Compound, Space group, System, Theory, Remark, Result
AuCu3-type YIn3, Pm-3m, -, r2SCAN meta-GGA, doubtful, mean Fermi velocity 6.802 10⁵ m/s
ordered Sn0.75Ge0.25Te0.75S0.25Se, -, sheet, DFT-LDA, -, energy of formation -0.1 eV/atom